binary-encounter-Bethe (BEB) theory on Hartree-Fock orbitals with an ωB97M-V threshold predicts that gaseous H2S2 (name: disulfane) has a maximum total electron-impact ionization cross section of 8.12 Å².